Within DFT-r2SCAN, Zr3Ti2Bi3 (P63/mcm) is found to have a Zr 4d partial density of states at the Fermi level per eV per Zr atom of 1.35, a Ti 3d partial density of states at the Fermi level per eV per Ti atom of 1.11, a Bi 6s partial density of states at the Fermi level per eV per Bi atom of 0.013 and a Bi 6p partial density of states at the Fermi level per eV per Bi atom of 0.073.
Sc3Ni4Si4 (Immm) was studied in DFT-r2SCAN, where its Sc 3d partial density of states at the Fermi level per eV per Sc atom equals 0.57, its Ni 3d partial density of states at the Fermi level per eV per Ni atom equals 0.41 and its Si 3p partial density of states at the Fermi level per eV per Si atom equals 0.27.